First-principles data

An As substitutional on Hf (AsHf) in baddeleyite-type HfO2 (charge 0, spin 1/2, about C1 symmetry, nucleus: O with 1 As at 1.79 Å and 2 Hf at 2.13 to 2.18 Å, 1.79 Å from the atom with the most spin) was studied in HSE (remark: this charge is never the stable one), where its ¹⁷O isotropic hyperfine coupling constant equals -28.1 MHz, its A_dip(¹⁷O) (A∥ = A_iso + 2A_dip) equals -16.0 MHz, its e²qQ/h for ¹⁷O equals -6.38 MHz, its quadrupole asymmetry parameter equals 0.30, its Voronoi spin population of the atom equals 0.088 electrons and its s contribution to the site's PAW-sphere spin magnetisation equals 0.004 electrons.

An In atom (with a share of the trapped electrons; neighbours O at 2.11, 2.18, 2.18 and 2.46 Å; nearest metal In at 2.84 Å; 4.25 Å from the defect) at interstitial H (charge -1; as a hydroxyl; nearest metals Zn at 2.4 Å, Zn at 2.5 Å, In at 2.6 Å, Zn at 3.0 Å and Ga at 3.4 Å) in glassy InGaZnO4 was studied in HSE06 on r2SCAN geometries (remark: such values missed their lab check, which had only other elements; a learned potential made the glass; metals trap two of the electrons, and in HSE06 such forms are almost never as stable as charge +1), where its ¹¹⁵In quadrupole coupling C_Q (eQV_zz/h) equals -237 MHz and its η (EFG) equals 0.47.

aqueous [TiF5(H2O)]⁻ (octahedral, singlet) was studied in ωB97M-V/SMD//B3LYP-D4 with no outer waters, where its energy of the highest occupied molecular orbital equals -12.261 eV, its lowest unoccupied molecular orbital (LUMO) energy (state may be diffuse) equals 0.364 eV, its ΔG_solv (implicit solvent) equals -274.8 kJ mol⁻¹ and its dipole moment in the center-of-mass frame equals 6.73 D.

Within r2SCAN+rVV10, the reaction AlH3(NMe3) → AlH3* + NMe3 (AlH3(NMe3) = trihydrido(trimethylamine)aluminium) on methylated a-SiO2 slab modeling SiOCH, bearing 2.8 Si-CH3 groups and 1.4 OH groups per nm² (1.45 nm² supercell) (remark: one patch of a glass that a learned potential made; the slab may have a lower form) is found to have a product-state length of the newly formed Al–O bond of 1.98 Å.

The reaction SiCl4 → SiCl3* + Cl* (opening one of the surface's Si-Si bonds) on 2×1-reconstructed Si(100) with both atoms of each dimer terminated by one H apiece (lateral cell area 1.18 nm², under 10 Pa of gas) was studied in transition-state theory on r2SCAN+rVV10 (remark: this method missed its lab check on sticking probabilities; other bonds change too; with estimated vibrations), where its base-10 logarithm of the per-site net rate in s⁻¹ at 150 °C, assuming no competing reactions equals -22.1, its base-10 logarithm of the per-site net rate in s⁻¹ at 250 °C, assuming no competing reactions equals -17.9, its base-10 logarithm of the per-site net rate in s⁻¹ at 350 °C, assuming no competing reactions equals -14.9 and its base-10 logarithm of the per-site net rate in s⁻¹ at 450 °C, assuming no competing reactions equals -12.8.

Within RPBE//rev-vdW-DF2, BH2 adsorbed on the Mo(110) surface precovered with 8.0 × 10^14 O atoms/cm² (surface cell area 1.12 nm²) (remark: the same calculation in rev-vdW-DF2 missed its lab check on clean surfaces) is found to have a formation energy ΔE_f with respect to gaseous BH3 and H2 of -1.26 eV and a change in E_ads with respect to the pristine surface (positive = less strongly bound) of 0.79 eV.

Within PBE0-D3(BJ)//ωB97X-D3(BJ), the dissociative attachment process e + NbH3 → H + NbH2⁻ in the gas phase (remark: not checked against measurements; a structure keeps a stray imaginary mode) is found to have a thermochemical onset at 0 K of 1.57 eV.

Within RPBE//r2SCAN+rVV10, the etch step *Cu + *Br → CuBr(g) (the Cu is an adatom, and takes Br from the terrace) on Cu(100) with 1.0 Br per nm² on its terrace (1.01 nm² cell) (remark: not checked against measurements) is found to have a reaction energy including product desorption of 1.95 eV, a reaction energy excluding product desorption of 0.06 eV and a ΔE_des of the gaseous product of 1.89 eV.

The reaction BuSH → SBu* + H* (by S-H scission; BuSH = butanethiol) on Cu2O(100) model of the Cu native oxide, with 5.6 bridging OH sites per nm² (1.43 nm² supercell) was studied in rev-vdW-DF2//r2SCAN+rVV10 (remark: not checked against measurements), where its ΔE_r for forming the adsorbed products from the non-interacting reactants, with the surface annealed equals -1.54 eV.

dissociation of adsorbed cyclo[C(CH(CH3)2)CH2CH2CH(CH3)CH2CH2] into cyclo[C(CH(CH3)2)CH2CH2CH(CH3)CH2CH]* and H* on Ru(0001) was studied in RPBE//rev-vdW-DF2, where its E_TS − E_IS, with the adsorbed reactant as initial state equals 0.44 eV.

The etch step *AlCl2 + HCl(g) → *AlCl2-Cl + H (on 1 O) (HCl splitting its H-Cl bond; once the site has reacted with 2 HCl) on bare alpha-Al2O3(0001) (1.37 nm² surface cell) was studied in r2SCAN+rVV10 (remark: not checked against measurements; other bonds change too), where its reaction energy from the separated reactants to the product equals -2.64 eV.

Within optB88-vdW//rev-vdW-DF2, the transformation of surface-bound Hf(NH)Br2 into surface-bound Hf(HBr)NBr on the hafnium/nitrogen-terminated (100) face of HfN (remark: this method puts whole depositions too far uphill; the program warned about an electronic state) is found to have a reaction energy at infinite separation of the adsorbed species of 2.91 eV.

The reaction Mo(CO)6 → Mo(CO)5* + CO at a full inhibitor layer of benzotriazole (bound by benzotriazole + NH2* → C6H4N3* + NH3; 3.4 per nm²) on amorphous Si3N4 surface with 4.3 NH2 nm⁻² and 4.3 NH nm⁻² (1.16 nm² supercell) was studied in rev-vdW-DF2//r2SCAN+rVV10 (remark: not checked against measurements; a higher saddle may lie on the way; from a constrained structure, not a true saddle; its edge-sharing tetrahedra may be unusually reactive; one patch of a glass that a learned potential made; the constraint may raise the top; the slab has a lower form), where its saddle-point energy relative to the isolated reactants equals 3.00 eV, its activation energy from the adsorbed state equals 3.50 eV and its E_TS(inhibited) − E_TS(uninhibited), each at its best site equals 2.33 eV.

Within HSE06 on r2SCAN geometries, SiGe (space group F-43m) doped with P to 1.5×10²¹ cm⁻³ (6.25% substitution of Si) (non-SOC calculation, ordered alloy host at its undoped r2SCAN lattice constants, periodic neutral impurity array) (remark: this method missed its lab check; the sampled k-points may miss some valleys) is found to have a Fermi energy measured from the top of the valence band of 1.418 eV, an electron Drude effective mass of 0.386 m_0 and a Drude plasma frequency of 2.29 eV.

Within r2SCAN+rVV10, o-ZrO2 (Pca2₁, polar) ((101)-oriented film, 0% biaxial strain) (remark: not checked against measurements) is found to have a lattice constant a of 5.271 Å, a b-axis length of 5.061 Å and a lattice constant c of 5.083 Å.

F on O's site in amorphous In-Ga oxide (In:Ga = 1:1) (at an O site originally bonded to In at 2.05 Å, In at 2.06 Å, In at 2.09 Å, Fermi level at the conduction band minimum, against ½F2 and ½O2) was studied in HSE06 (relaxed in HSE06) (remark: a learned potential made the glass; not checked against measurements; one site in one model), where its formation energy in charge state +1 equals -0.75 eV.

gaseous Hthd⁻ (doublet, anion of: 2,2,6,6-tetramethyl-3,5-heptanedione (enol)) was studied in ωB97X-D3(BJ) (remark: more diffuse functions might bind the anion more; the ion is at best metastable), where its E_ZPE equals 7.881 eV.

Within HSE, a regular C-C bond near the SiO2/4H-SiC interface (polar faces, model 4) (1.1 Å into the 4H-SiC from interface 1, the Si face, (0001), of 4H-SiC against SiO2, total charge 0, reaction: C-C + HCl → C-Cl + H-C) (remark: one path at one site in one model; not checked against measurements) is found to have an initial-state energy relative to the isolated neutral site and gas-phase HCl of 1.23 eV and a FS energy referenced to the separated reactants, neutral site and gas-phase HCl of 5.46 eV.

The reaction SiH2I2 → SiH2I* + I* at a full inhibitor layer of aniline (bound by aniline → C6H6N* + ½ H2; 2.0 per nm²) on bare W(110) (1.48 nm² cell) was studied in rev-vdW-DF2//r2SCAN+rVV10 (remark: not checked against measurements), where its reaction energy with the products still adsorbed, referenced to the separated reactants equals -3.12 eV.

The vacancy–H complex (V_As–H_i) in ZB GaAs (lowest-energy configuration for each charge state) was studied in DD-r2SCAN, where its relaxation volume (charge state +2, electron reservoir at the VBM) equals 12.1 Å³, its relaxation volume in charge state +2 with the Fermi level at the conduction band minimum equals 48.4 Å³, its change in formation energy per unit tensile biaxial strain in the (001) plane for charge state +2 with the Fermi level at the valence band maximum equals -65 meV/%, its lowest slope of formation energy vs. tensile strain among defect orientations, uniaxial stress along [110], charge +2, Fermi level at the valence band maximum equals -37 meV/% and its maximum strain derivative of the defect formation energy over orientations, uniaxial tension along [110], charge state +2, Fermi level at the VBM equals -27 meV/%.

Si3Ge:Al (P-4m2, 4.17% of Si sites, [Al] = 1.5×10²¹ cm⁻³) (ordered alloy, periodic array of neutral dopants, site beside 2 Si and 2 Ge, at the undoped r2SCAN lattice, site symmetry mm2, no spin-orbit coupling) was studied in HSE06 on r2SCAN geometries (remark: not checked against measurements; another form is close in energy, and other methods may prefer it), where its Fermi-surface band velocity as a fraction of the undoped band's, corrected for folding by the dopant superlattice equals 1, its unfolded spectral weight at the Fermi wave vector k_F equals 80 %, its contribution of aluminum orbitals to the band on the Fermi surface (FS) equals 5.4 % and its contribution of the replaced host atom to the band at the Fermi surface before doping equals 2.8 %.

Within rev-vdW-DF2, SiBr3CH3 on the Mo/Si-terminated (110) surface of tetragonal MoSi2 (remark: this method missed its lab check on binding energies) is found to have a harmonic ΔG_ads at 200 °C, 10 Pa of -0.96 eV, a harmonic ΔG_ads at 300 °C, 10 Pa of -0.70 eV and a harmonic ΔG_ads at 400 °C, 10 Pa of -0.44 eV.

Within LAK with a full core hole on r2SCAN geometries, an O atom (neighbours In at 2.09 Å (which has 5 O), In at 2.19 Å (6 O), In at 2.28 Å (6 O), In at 2.34 Å (5 O); 2.37 Å from the defect) at an O vacancy (charge +2; the missing O was bonded to 3 In and 1 Zn; nearest metals Zn at 2.1 Å, In at 2.2 Å, In at 2.5 Å, In at 2.7 Å and Zn at 3.4 Å) in amorphous In-Zn oxide (In:Zn = 1:1) (1 eV broadening, energy scale calibrated to ZnO's measured peak) (remark: such values missed their lab check; a learned potential made the glass) is found to have a photon energy at which the O K-edge absorption cross section first reaches 0.25 Mb of 531.14 eV, an O K-edge absorption centroid position in the 528–548 eV window of 538.15 eV, an O K-edge XANES peak energy (peak 1 of 4) of 533.5 eV, a hν at the 2nd of 4 O K-edge absorption maxima of 537.8 eV, a position of the 3rd of 4 oxygen K-edge X-ray absorption peaks of 539.2 eV and an O K-edge XAS peak position (4th of 4 peaks) of 544.9 eV.

monoclinic TaNi3 [P2_1/m] (relaxed using the r2SCAN functional, a the shortest axis and c the longest) was studied in HSE06 + Boltzmann transport with a constant mean free path (remark: the same calculation in r2SCAN missed its lab check; the mean Hall coefficient's sign depends on the scattering that is assumed; so anisotropic that a polycrystal's value can lie far from the mean), where its apparent charge-carrier density from the modulus of the mean Hall constant at 295 K equals 20.2 ×10²² cm⁻³ and its μ_H(295 K) per nm of mean free path equals 0.134 cm²/(V s).